DFT results

[PBEsol] Au2 Y2 Zn3 (space group C2/m, No. 12): electronic density of states near the Fermi level (within about 0.4 eV) = 0.569 states/eV per atom
[MS0] Cd6 Hg1 S4 Se3 (space group R3m, No. 160): computed largest energy gap near the Fermi level = 0.759 eV, computed HOMO-LUMO gap = 0.759 eV